Calculated properties

Compound; Symmetry; Method; Result
SrZnGe₂; Cmcm, orthorhombic; DFT-r2SCAN; bulk modulus 58 GPa
LaPS; Pnma, orthorhombic; DFT-r2SCAN; net moment 0.00 μB per atom